DFT results

Within PBEsol+D3(BJ), H5As3O10 [P-1] is found to have a theoretical smallest direct gap of 3.172 eV.